antiperovskite Mn3InN [Pm-3m]; DFT (r2SCAN); ΔE_f -0.29 eV/atom
trigonal K3HCl2 [P-3m1], uniaxial [11-20] strain of +0.75%; DFT (LDA); theoretical min. direct gap 3.833 eV
tetragonal Cu3AsSe4 [I-42m]; DFT (r2SCAN); average volume per atom 21.4 Å3/atom
orthorhombic Sr2SnS3Se [Ama2]; DFT-PBEsol; incompressibility 32 GPa
tetragonal ScAgSn2 [P4/mmm]; rMS-RPBEl; N(E) within ~0.2 eV of E_F 0.484 states/eV per atom
orthorhombic YBi3O4Se2 [Amm2], (001) plane strained biaxially by +1%; mTASK; theoretical bandgap energy 2.30 eV
monoclinic SiSeS [P21]; DFT (LDA) (remark: doubtful: it includes the strain energy of another functional's geometry); ΔE_f -0.55 eV/atom
orthorhombic CdHg4Se3Te2 [Imm2], (001) plane strained biaxially by +0.8%; DFT-PBEsol; strain energy 0.453 meV atom⁻¹; mean in-plane stress σ_∥ (positive = tensile) 0.289 GPa
orthorhombic NbAsS [Immm]; TM; average volume per atom 17.2 Å3/atom
tetragonal Y2LiSb4 [P-4m2], with the lattice vectors of Y2ZnSb4; DFT (r2SCAN); resistivity ρ at 300 K 28.8 μΩ cm
orthorhombic Hg3ZnSeTe3 [Pmm2], (001) plane strained biaxially by +0.8%; DFT (r2SCAN); first-shell Zn bond distance (max.) 2.685 Å; strain perpendicular to the (001) plane -1.082 %
hexagonal CaPtSi2 [P63/mmc]; r2SCAN+rVV10; average volume per atom 18.4 Å3/atom
Hf2S [P-3m1]; DFT-PBEsol; resistivity ρ at 300 K 22.4 μΩ cm
tetragonal LiAg2NbS4 [P-42m]; PET-OMat-S (machine-learned potential); second-order elastic constant C44 13.43 GPa; Γ-point frequency of the computational cell's topmost phonon branch 425.2 cm⁻¹; polycrystalline Poisson's ratio ν (Hill average) 0.194; polycrystalline longitudinal elastic wave velocity v_l 3.645 km s⁻¹; v_t (polycrystal) 2.245 km s⁻¹; Debye temperature derived from elastic moduli 243.2 K
tetragonal LaTiPd2Zn [I-4m2]; r2SCAN+rVV10; N(E) within ~0.2 eV of E_F 1.114 states/eV per atom
FeB-type hafnium monosilicide, shear strain of +2.25% between the [010] and [100] directions; DFT (r2SCAN); N(E) within ~0.2 eV of E_F 0.205 states/eV per atom; strain energy 4.083 meV atom⁻¹; shearing stress (τ) 3.437 GPa